Simulation summary

PbSiS4 (I-4) by r2SCAN (remark: doubtful: two programs disagree under PBEsol) => direction-averaged lattice contribution to the thermal conductivity at 300 K 3.585 W/mK, lattice thermal conductivity perpendicular to the c axis at 300 K 3.151 W/mK, direction-averaged lattice contribution to the thermal conductivity at 300 K with every element isotopically pure 3.599 W/mK
tetragonal LaBi<sub>2</sub>O<sub>4</sub>Br (P4/mmm, tetragonal) by PET-MAD-S 1.6 (machine-learned potential) => direction-averaged lattice contribution to the thermal conductivity at 300 K 4.577 W/mK, lattice thermal conductivity perpendicular to the c axis at 300 K 6.513 W/mK, κ<sub>ph</sub> ∥ c at 300 K 0.703 W/mK, direction-averaged lattice contribution to the thermal conductivity at 300 K with every element isotopically pure 4.588 W/mK